DFT results

AlB3PSb3 (R3m, No. 160) | r²SCAN | lowest optical phonon at the zone centre (negative if imaginary): 52.11 cm⁻¹